TASK on r2SCAN geometries run on cubic ZnS (F-43m) with In on 3.12% of the Zn sites (8.0×10²⁰ cm⁻³), periodic array of neutral dopants, at the undoped r2SCAN lattice, no spin-orbit coupling (remark: not checked against measurements) finished: computed mean height above the valence band edge of the minority-spin impurity band in the forbidden gap = 3.77 eV, computed bottom of the in-gap minority-spin impurity band, measured from the valence band maximum = 3.49 eV, computed top of the minority-spin in-gap impurity band relative to the VBM = 3.82 eV, degree of filling of the minority-spin dopant band in the forbidden gap = 0.0 %, In-projected weight of the in-gap impurity band (minority spin) = 48 %, proportion of the impurity-induced minority-spin gap states on the indium atom's nearest neighbours = 40 %